Simulation summary

r²SCAN predicts that Fe2Ir3 (space group R-3m) has an atomic volume of 13.5 Å3/atom.
r²SCAN predicts that Sc2TiO5 (space group Cmcm) has an atomic volume of 12.5 Å3/atom.